{"compound": "near-interface N dangling bond with two Si back bonds for Si3N4 on polar-oriented Al0.25Ga0.75N", "system": "2.6 Å into the amorphous Si3N4 from interface 2, the N face, (000-1), of Al0.25Ga0.75N against Si3N4", "method": "TASK", "remark": "one site in one model; shallow levels aren't counted", "charge state with minimum formation energy at the Al0.25Ga0.75N VBM [e]": 1, "stable defect charge state at EF = EC of Al0.25Ga0.75N [e]": -1}
{"compound": "S substituted for the threefold-coordinated N of a dangling bond backed by three Ga, near the interface of SiO2 with the polar faces of Al0.25Ga0.75N", "system": "1.1 Å into the Al0.25Ga0.75N from interface 2, the N face, (000-1), of Al0.25Ga0.75N against SiO2", "method": "TASK", "remark": "one site in one model; shallow levels aren't counted; the carrier is trapped on other atoms nearby", "charge state with minimum formation energy at the Al0.25Ga0.75N VBM [e]": 1, "stable defect charge state at EF = EC of Al0.25Ga0.75N [e]": 0.00}